Calculations on H interstitial in an amorphous In-Sb mixed oxide (In:Sb = 5:1 by moles of metal) (mean over sites) with HSE06 + transition-state theory with r²SCAN prefactors (remark: a learned potential made the glass; not checked against measurements) yield a log10 k_hop(100 °C) in s⁻¹, minimum-Ea H⁺ transfer to a neighbouring O, defect charge +1 of 4.9, a log10 k_hop(250 °C) in s⁻¹, minimum-Ea H⁺ transfer to a neighbouring O, defect charge +1 of 7.2 and a log10 k_hop(400 °C) in s⁻¹, minimum-Ea H⁺ transfer to a neighbouring O, defect charge +1 of 8.4.
With DFT-r2SCAN, we obtain for Cr on Al's site in V2AlC [P63/mmc] a magnetic moment on the Cr atom of 2.90 μB, a V_rel of 1.3 Å³, a shortest Cr-V interatomic distance of 2.74 Å and a shortest Cr-Al interatomic distance of 2.83 Å.
Calculations on Li_{i}-As_{N} in wurtzite GaN [P63mc] (charge +1, atom: Li with 3 N at 1.98 to 2.00 Å, 6 Ga at 2.35 to 2.45 Å and 1 As at 2.56 Å, part of the defect) with HSE06 ΔSCF on r²SCAN geometries (remark: such values missed their lab check, which had only other elements) yield a Li 1s XPS chemical shift vs. Li on the Ga site (q = -2) of 3.84 eV.
With DFT-HSE06, we obtain for an In atom (bonded to 4 O at 2.12 to 2.16 Å and 1 S at 2.55 Å; bonded to the added S; 0.7 Å into the amorphous Al2O3 from the interface) at an O vacancy with added S (charge 0; 1.6 Å into the amorphous InGaZnO4 from the interface) in a stack of amorphous Al2O3 on amorphous InGaZnO4 (remark: one small model of the interface) an IAO partial charge on In in the ground state of 1.21 e.
With LAK on r²SCAN geometries, we obtain for an O atom (bonded to 1 In and 3 Zn; 2.57 Å from the defect) at interstitial H (charge +1; as a hydroxyl; nearest metals Zn at 2.4 Å, Zn at 2.6 Å, Zn at 2.6 Å, Zn at 2.8 Å and Zn at 2.9 Å) in amorphous In-Zn oxide (In:Zn = 1:5) (remark: such values missed their lab check; a learned potential made the glass; includes a lasting rearrangement of the glass) a C_Q(¹⁷O) of 2.15 MHz.
With PBEsol (partly with r²SCAN force constants) + T-matrix and Boltzmann transport, we obtain for Sb_{Zn} in zinc-blende ZnSe (charge +1, no free-carrier scattering, 1e20 defects/cm³) (remark: the same calculation in r2SCAN missed its lab check on dopants that give free carriers; the defect's scattering is probably a little low; from a small supercell, whose images affect the defect strongly) a relative lowering of the 300 K lattice thermal conductivity of 48 % and a thermal resistivity increment ΔW (300 K) of 51 m K/kW.
Calculations on NbSi2 [P6222] (C40 structure, in shear on (0001) along [01-10], other stresses relaxed) with RPBE (remark: the same calculation in r2SCAN missed its lab check) yield an ideal shear strength (first maximum of the true stress) of 20.3 GPa.
Calculations on the gas-phase abstraction Ti(CH3CH(CH3)O)4 + CH3 → Ti(CH3CH(CH2)O)(CH3CH(CH3)O)3 + CH4 with ωB97M-V//ωB97X-D3(BJ) yield a ratio of the Eckart tunneling-corrected to the uncorrected rate constant for the highest TS at 100 °C of 14, a ratio of the Eckart tunneling-corrected to the uncorrected rate constant for the highest TS at 200 °C of 4.6, a ratio of the Eckart tunneling-corrected to the uncorrected rate constant for the highest TS at 300 °C of 2.7 and a ratio of the Eckart tunneling-corrected to the uncorrected rate constant for the highest TS at 400 °C of 2.1.
With DD-r²SCAN, we obtain for vanadium replacing Si in 3C-SiC (in its lowest form at each charge) (remark: not checked against measurements) a relaxation volume ΔV_rel of the +1 charge state, Fermi energy at the valence band edge of 1.9 Å³, a ΔV_rel (q = +1, EF = EC) of 1.6 Å³, a gradient of formation energy against tensile biaxial strain, (001) plane, charge +1, p-type limit (EF at VBM) of -37 meV/% and a formation energy strain slope, uniaxial tension ∥ [110], q = +1, EF − E_VBM = 0 of -19 meV/%.
Calculations on H3O⁺-mediated Al–N bond hydrolysis in AlCl2(H2O)–NH2 (AlN cluster model) in aqueous solution (3 further explicit waters, etchant at 1 mol/L, hydrolysis) with DLPNO-CCSD(T)/CBS//B3LYP-D4 plus ωB97M-V/SMD solvation (remark: this method missed its lab check; the metal has fewer neighbors than in many solids, so may react far more easily than its film; the metal may hold too few waters; ωB97M-V's barriers on metals are below measured ones) yield a ΔG‡(25 °C, largest rise from reactants or any earlier minimum) of 60.3 kJ mol⁻¹ and a log10 of the Eyring rate constant per bond (s⁻¹) at 25 °C and 1 M etchant of 2.2.
With DD-r²SCAN, we obtain for Si_{Al}-La_{Al} in corundum (Al2O3) (in its lowest form at each charge) (remark: not checked against measurements) a relaxation volume ΔV_rel of the +1 charge state, Fermi energy at the valence band edge of 14.7 Å³, a ΔV_rel (q = +1, EF = EC) of 22.8 Å³, a gradient of formation energy against tensile biaxial strain, (001) plane, charge +1, p-type limit (EF at VBM) of -463 meV/% and a formation energy strain slope, uniaxial tension ∥ [100], q = +1, EF − E_VBM = 0 of -164 meV/%.
Calculations on 6-atom Re cluster on a free-standing MoS2 monolayer with 1/16 of the top-layer S atoms removed (lowest form found, unreacted with the surface) with DFT-PBEsol (remark: the same calculation in r2SCAN+rVV10 missed its lab check) yield an excess energy per atom relative to the bulk metal of 2.52 eV and a binding energy per atom relative to free atoms (positive = bound) of 6.27 eV.
With harmonic transition-state theory on r²SCAN+rVV10//rev-vdW-DF2, we obtain for decomposition of adsorbed Rh(CH2CHCH2)3 to adsorbed Rh(CH2CHCH2)2 and adsorbed CH2CHCH2 on the Rh(100) surface (remark: the same calculation in rev-vdW-DF2 missed its lab check on barriers; a bond is so stretched that an adsorbate may be little more than its pieces; the path may not begin at the reactant's pose; it probably has a faster way to split; the saddle is mainly another motion than the bond's breaking) a log10 of the rate constant of the forward reaction in s⁻¹ at 200 °C of 13.0, a log10 of the rate constant of the forward reaction in s⁻¹ at 300 °C of 13.1 and a log10 of the rate constant of the forward reaction in s⁻¹ at 400 °C of 13.1.
With DD-PBE0 on HSE06 geometries, we obtain for Ca on Al's site next to Zn on Al's site in wurtzite AlN [P63mc] (charge +1, spin 3/2, about Cs symmetry) (remark: a state with opposed spins is lower; the ground state is unsure) a sum of Al atomic spin populations of 0.00 electrons, a sum of Ca atomic spin populations of 0.13 electrons, a sum of N atomic spin populations of 2.84 electrons and a sum of Zn atomic spin populations of 0.04 electrons.
Calculations on Cl_{Si} in PtSi [Pnma] with DFT-r2SCAN (remark: not checked against measurements; the crystal distorts easily, so it may depend on the cell) yield a defect formation energy relative to the lowest-energy Cl site at the Si-rich limit where a native defect becomes spontaneous of 0.16 eV.
Calculations on Rh_{Y} in trigonal YOF with DFT-HSE06 (remark: a charge may not be stable; the carriers may be the host's own) yield a most positive stable charge of 3 e.
Calculations on a surface Zr atom (bonded to 6 O and H; 2.0 Å below the adsorbate-free surface's top heavy atom) beside the adsorbed product of the step O-H* + SiH3(NiPr2) → O-SiH3* + HNiPr2 on hydroxylated m-ZrO2(-111) with 2.3 terminal OH, 2.3 bridging OH and 2.3 H2O per nm² (coverage 0.75 per nm²) with PBEsol ΔSCF on r²SCAN+rVV10 geometries (remark: its lab check passed, but had no case like this; its calibration, in a metal, may not carry over; the product may have lower forms; less sure for a transition metal in a compound) yield a Zr 3d5/2 BE (vs. E_vac of the adsorbate-free surface, one-point calibration to experiment) of 186.05 eV.
Calculations on SiHCl3 adsorbed on Ni-terminated δ-Ni2Si(100) (axes b < a < c) precovered with 13.4 Si per nm² (1.05 nm² cell) with r²SCAN+rVV10//rev-vdW-DF2 (remark: the same calculation in rev-vdW-DF2 missed its lab check on clean surfaces) yield a ΔE_ads (negative for stable adsorption) of -0.48 eV.
Calculations on an O atom (bonded to 1 In and 3 Zn; 3.05 Å from the defect) at an O vacancy holding two H (charge +2; as one H on metal and a hydroxyl; the missing O was bonded to 1 In, 1 Ga and 2 Zn; nearest metals Ga at 1.9 Å, Zn at 2.0 Å, In at 2.6 Å, Ga at 3.3 Å and Zn at 3.5 Å) in amorphous In-Ga-Zn-O (In:Ga:Zn = 1:1:4) with DFT-r2SCAN (remark: not checked against measurements; a learned potential made the glass; the structure isn't a minimum in HSE06; without the cell's charged background, about 0.2 eV higher per unit of positive charge; with the core hole its sign may differ) yield an O 1s binding energy shift without final-state effects, relative to the O average in the defect-free film of 0.50 eV and an initial-state contribution to the O 1s binding energy shift, referenced to the same atom with no defect present of 0.93 eV.
With PBEsol on HSE06 geometries, we obtain for a substitutional vanadium atom in C [Fd-3m] (charge -1, spin 1, about Td symmetry, nucleus: C with 4 C at 1.52 to 1.55 Å, 3.92 Å from the atom with the most spin, mean of 12 alike) a ¹³C Fermi contact term a of -0.12 MHz, a ¹³C anisotropic hyperfine parameter b (A∥ = a + 2b) of 0.33 MHz and a ∫(ρ↑ − ρ↓) dV over the atom's Voronoi cell of 0.002 electrons.
Calculations on the etch step Br2(g) → Br (held as an anion, near the surface but with no covalent bond to it) + Br (on a further Si and its neighbour Si), with the surface's Si-Si parted (the first reaction of Br2 near the Si-Si dimer bond of (*Si)2(*SiH)SiBr) on Si(100)-(2×1), with one H on each dimer atom (1.18 nm² cell) with HSE06-D3(BJ)//r²SCAN+rVV10 (remark: its k-points omit Γ, so the gap may be too wide) yield a calculated thin-slab bandgap (before the etch step, surface states included) of 2.10 eV, an E_HOMO (slab, before reaction, vs. vacuum) of -5.71 eV, a pre-reaction lowest unoccupied energy level of the slab with respect to vacuum of -3.61 eV, a calculated thin-slab energy gap at the reaction saddle point, taking surface states into account of 1.78 eV and a calculated thin-slab band gap including surface states with the products adsorbed of 1.65 eV.
With DD-r²SCAN, we obtain for Sn_{Si}-Ge_{Si} in quartz (SiO2) [P3221] (net spin 1 μB at charge -1 and 0 μB at charge -2) (remark: the same atoms are lower as another defect; such values missed their lab check) a spectral width of the emission at T = 0 K (h⁺ capture, initial q = -2) of 0.62 eV.
Calculations on inward phosphorus diffusion at IrSi(011) (Si-terminated) (axes b < a < c, 1.3 P atoms/nm², from its most stable site on the surface to that up to 2.15 Å deep) with BEEF-vdW on rescaled rev-vdW-DF2 geometries (remark: not checked against measurements; a lower route may have been missed; the saddle leads to a state with a displaced host atom) yield an overall activation energy (no ZPE) of 2.33 eV.
Calculations on the reaction Al(C2H5)3Cl* + Cu* → Al(C2H5)2Cl* + Cu(C2H5)* on Al/Cu-terminated θ-CuAl2(101) with RPBE//rev-vdW-DF2 (remark: this method puts whole depositions too far uphill) yield an energy change of the surface reaction, each species adsorbed on its own of -0.36 eV.
Calculations on a surface Hf atom (bonded to 6 O, and to F of the adsorbate; 3.3 Å below the adsorbate-free surface's top heavy atom) beside intact adsorbed SiMe3F on amorphous HfO2 with 6.7 OH per nm² (coverage 0.84 per nm²) with r²SCAN on r²SCAN+rVV10 geometries (remark: one small patch, and a learned potential made the glass) yield a ground-state Bader charge of Hf of 2.64 e and a Q_Bader of Hf (final state, incl. core-hole charge) of 2.79 e.
Calculations on an ordered monolayer of the carboxylic acid C12H24O3 (R-COOH → RCOO* + ½ H2, R = 11-hydroxyundecyl) on unmodified tantalum (110) (3.72 molecules per nm², 2 per cell) with optB88-vdW on rev-vdW-DF2 geometries (remark: not checked against measurements; a carboxylate has bent over, and binds through its carbon too) yield a per-molecule reaction energy ΔEr (from the uncoated surface and gaseous reactant, ΔEr < 0 favorable) of -4.83 eV.
Calculations on the decomposition of adsorbed Ta(CH3)(NH3)Cl2 to adsorbed Ta(CH3)(NH2)Cl2 and adsorbed H on the nitrogen-terminated (10-11) face of ε-TaN with r²SCAN+rVV10//rev-vdW-DF2 (remark: the same calculation in rev-vdW-DF2 missed its lab check) yield a barrier height from the adsorbed reactant to the transition state of 0.94 eV.
With harmonic transition-state theory on RPBE//rev-vdW-DF2, we obtain for the reaction NiCpN* → Ni(Cp)* + N* on Al-terminated Ni2Al3(10-11) a log10 of the rate constant of the forward reaction in s⁻¹ at 200 °C of 9.3, a log10 of the rate constant of the forward reaction in s⁻¹ at 300 °C of 10.0, a log10 of the rate constant of the forward reaction in s⁻¹ at 400 °C of 10.4 and a common logarithm of the rate constant of the back reaction in s⁻¹ per site, at 300 °C and unit coverages of -6.5.
With rev-vdW-DF2, we obtain for an ordered monolayer of the phosphonic acid C18H39O3P (R-PO(OH)2 → RPO3H* + ½ H2, R = octadecyl) on unmodified ruthenium (0001) (3.17 molecules per nm², 1 per cell) a tail gauche bond count of 0 per cell, an average number of bonds between adsorbate and surface, Nb of 3 per molecule and an average O(molecule)–Ru(surface) bond distance of 2.24 Å.
Calculations on Co_{B} in zinc-blende BN (charge -1, spin 3/2, about Td symmetry, nucleus: N with 4 B at 1.54 to 1.57 Å, 3.98 Å from the atom with the most spin, mean of 12 alike) with DFT-HSE06 yield a nitrogen-14 hyperfine interaction tensor eigenvalue closest to zero of 0.85 MHz, an intermediate-magnitude principal value of the ¹⁴N hyperfine tensor of 0.87 MHz, a ¹⁴N hyperfine A-tensor eigenvalue with the largest absolute value of 1.44 MHz and a core-polarization contribution to the ¹⁴N isotropic hyperfine coupling constant of -0.10 MHz.
With PBEsol on rescaled r²SCAN geometries (VASP), we obtain for boron on a gallium site at a coherent twin boundary (CTB) on (111) in GaP [F-43m] (a rotation twin, charge 0, relative to its site in the bulk) (remark: not checked against measurements) a relative defect energy ΔE at a hexagonal (h) site 1.2 Å from the fault mid-plane towards the anion-polar face of 0.050 eV and an E_seg (cubic stacking, 2.0 Å from the fault midplane toward the cation face) of -0.012 eV.
With PBEsol on HSE06 geometries, we obtain for Hf on La's site next to a vacancy of La in hexagonal La2O3 [P-3m1] (charge -3, spin 1/2, about C1 symmetry, nucleus: La with 7 O at 2.32 to 2.76 Å, 3.86 Å from the atom with the most spin) (remark: not fully relaxed; probably depends on the cell's size) a ∫(ρ↑ − ρ↓) dV over the atom's Voronoi cell of 0.008 electrons.